DFT results

| Formula | Case | Functional | Remark | Result |
|---|---|---|---|---|
| Si-site P complexed with H in the vicinity of the Si(001)–HfO2 interface | 0.4 Å into the Si from interface 1, the upper (001) face of Si against HfO2 | HISS | one site in one model; includes a wider rearrangement of the stack; the same calculation in HSE06 missed its lab check | E(0/-2) − EV, with EV of Si 0.99 eV |
| H interstitial near the Si(001) interface with Si2N2O | 5.6 Å into the Si from interface 1, bonded to 2 Si at charge +1, bonded to 1 Si at charge -1 | TASK | one site in one model; its depth differs with its charge; the same calculation in HSE06 missed its lab check | E(+1/-1) − EV, with EV of Si 0.63 eV |
| interstitial O near the interface of SiO2 on Si(001) (model 3) | 0.1 Å into the Si from interface 1, bonded to 2 Si at charge 0, bonded to 2 Si at charge -2 | TASK | one site in one model; one charge is only metastable; its rebonding leaves an atom further out short of a bond; the same calculation in HSE06 missed its lab check | E(0/-1) − EV, with EV of Si 3.80 eV; E(0/-2) − EV, with EV of Si 2.37 eV |
| an O vacancy near the interface of Hf0.5Zr0.5O2/SiO2 on Si(001) | 0.1 Å into the amorphous Hf0.5Zr0.5O2 from interface 2, the first interface of SiO2 with Hf0.5Zr0.5O2, at a site bonded to 1 Si + 2 Zr | r2SCAN meta-GGA | one site in one model; one charge is only metastable; the glass itself may hold the carrier; not converged with the cell's size; the same calculation in HSE06 missed its lab check | E(0/-1) − EV, with EV of Si 0.93 eV |
| regular Si-Si bond with added H and Cl near the interface of Si4O5N2 on Si(001) | 1.0 Å into the Si from interface 1 | HSE06 hybrid DFT | one site in one model; one charge is only metastable; the defect moves or rebonds away from this site; its rebonding leaves an atom further out short of a bond; this method missed its lab check | E(0/-1) − EV, with EV of Si 2.13 eV |
| Si vacancy plus 2 H atoms near the interface of HfSiO4 on an Si(001) substrate | 3.1 Å into the Si from interface 1, the upper (001) face of Si against HfSiO4 | HISS | one site in one model; one charge is only metastable; the same calculation in HSE06 missed its lab check | E(+2/+1) − EV, with EV of Si -0.02 eV; E(-1/-2) − EV, with EV of Si 1.82 eV |
| V_N carrying 2 extra H atoms near the Si3N4/Si(001) heterointerface | 2.1 Å into the amorphous Si3N4 from interface 1 | HISS | one site in one model; one charge is only metastable; the passivant doesn't stay bonded at the defect; the defect moves or rebonds away from this site; the same calculation in HSE06 missed its lab check | E(+3/+2) − EV, with EV of Si 1.77 eV |
| H interstitial near the Si(001) interface with Al2O3 | 3.7 Å into the Si from interface 1, the upper (001) face of Si against Al2O3, bonded to 2 Si at charge +1, bonded to 1 Si at charge -1 | HISS | one site in one model; the same calculation in HSE06 missed its lab check | E(0/-1) − EV, with EV of Si 1.12 eV |
| interstitial H near the interface of ZrO2/SiO2 on Si(001) | 2.0 Å into the amorphous ZrO2 from interface 3, the second interface of SiO2 with ZrO2, bonded to 1 O at charge +1, bonded to 2 Zr at charge -1 | TASK | one site in one model; not converged with the cell's size; its depth differs with its charge; the same calculation in HSE06 missed its lab check | E(+1/-1) − EV, with EV of Si 0.09 eV |